Computed values

rev-vdW-DF2 predicts that an ordered monolayer of C6H6O (R-OH → RO* + H*, R = phenyl, H* on a surface anion) on (001) face of bare monoclinic WO$_3$ (3.69 molecules per nm², 2 per cell) (remark: this kind of calculation missed its lab check; such changes were mostly too negative; protons moved, so the layer isn't quite the equation's product) has a coating-induced work function change Δφ from the vacuum level shift under flat-band conditions of -1.29 eV.